Crystal & Symmetry & Case & Theory & Remark & Distance from the Nb atom to its nearest neighbour, O (charge 0) [Å] & Displacement of the Nb atom from the lattice site (charge 0) [Å] \\
\hline
wurtzite beryllia & P63mc & niobium-on-beryllium substitution & r²SCAN & this charge state isn't settled & 2.01 & 0.27 \\